Simulation summary

monoclinic Ga2AlAsSe3(010) surface (Cm, #8), 3.9-Å-thick slab; WC (remark: doubtful: it includes the strain energy of another functional's geometry); surface energy 0.40 J/m²
rhombohedral PtPd3Bi8(0001) surface (R-3, #148), 11.7-Å-thick slab; HSE06 (remark: doubtful: it includes the strain energy of another functional's geometry); surface energy 0.70 J/m²
trigonal LaIrCoO6(11-20) surface (P312, #149), 5.0-Å-thick slab; r²SCAN; surface energy 1.03 J/m²
Ni3C (P6322), (11-20) surface, 11.3 Å film; r²SCAN; surface energy 2.47 J/m²
monoclinic CaLaCuTe3(010) surface (P2_1/m, #11), 4.3-Å-thick slab; HSE03 (remark: doubtful: it includes the strain energy of another functional's geometry); surface energy 0.39 J/m²
tetragonal Cu2PSe4(101) surface (I-42m, #121), 9.7-Å-thick slab; SevenNet-l3i5 (machine-learned potential); surface energy 0.11 J/m²
trigonal La6RhCo2(11-20) surface (P-31m, #162), 10.4-Å-thick slab; AM05 (remark: doubtful: it includes the strain energy of another functional's geometry); surface energy 1.03 J/m²
Nb2AuC (R3m), (11-20) surface, 9.4 Å film; PET-OMat-S (machine-learned potential); surface energy 2.09 J/m²
orthorhombic Sc2InN(001) surface (Cmcm, #63), 6.7-Å-thick slab; HSE12 (remark: doubtful: it includes the strain energy of another functional's geometry); surface energy 1.06 J/m²
orthorhombic LiSb3O4Cl2(110) surface (Amm2, #38), 5.6-Å-thick slab; PBEsol+D3 (remark: doubtful: it includes the strain energy of another functional's geometry); surface energy 0.82 J/m²
tetragonal CoPt2(110) surface (I4_1/amd, #141), 4.0-Å-thick slab; MEAM (force field); surface energy 2.29 J/m²
tetragonal ScCo2BSi(100) surface (I4mm, #107), 5.4-Å-thick slab; vdW-DF2 (remark: doubtful: it includes the strain energy of another functional's geometry); surface energy 2.08 J/m²